derived from the RPA on formation and cohesion (on PBEsol's orbitals) gives Sr2RuN2 [I4/mmm, #139] a formation energy per N atom by the RPA of -1.22 eV.